Computed values

Formula & System & Method & Remark & Centroid of the Ti d resonance in the conduction band with respect to the VBM [eV] & Lowest energy of the titanium d level in the conduction band, referenced to the top of the valence band [eV] & Energy above the valence band edge of the top of the Ti d level in the conduction band [eV] & Occupied fraction of the conduction-band titanium d level [%] & Dopant (Ti) contribution to the Ti d level within the conduction band (CB) [%] \\
\hline
Ti-doped Si (Fd-3m, 3.9×10²⁰ cm⁻³, 0.781 at.% substitutional Ti) & periodic dopants in the neutral charge state, lattice vectors of the r2SCAN-relaxed undoped host, spin-orbit effects omitted & r²SCAN & not checked against measurements & 1.24 & 0.73 & 1.91 & 0.0 & 51 \\